Within vdW-DF-C09, KLaNb<sub>2</sub>O<sub>6</sub> in I-42m is found to have a mean density of states in a window of roughly ±0.2 eV centred on E<sub>F</sub> of 0.280 states/eV per atom.